Computed values

TaMoS2Te2, Ta-site Nb (Nb_Ta) in a sheet, 1 in 6 | DFT (r2SCAN) (remark: doubtful) | electron work function: 4.97 eV